First-principles data

When CoBr2·4H2O (P2_1/c, No. 14) is calculated with hybrid DFT (HSE06), the sizes of the largest moments within atomic spheres (Co) is 2.62 μB.

We ran DFT (r2SCAN) on Ca5ScAu6 (Cmmm) and found that its calculated band gap with spin-orbit coupling is 0.00 eV.

We ran DFT (r2SCAN) on the 119Sn Mössbauer effect in LaIr2Sn2 (P4/nmm, No. 129) and found that its mean isomer shift against CaSnO3 or SnO2 is 1.52 mm/s.

When BaLaAg2Sb2 (P-3m1) is calculated with r2SCAN+rVV10, the quadrupole coupling size (Sb) is 156 MHz and the highest NQR line (Sb) is 46.7 MHz.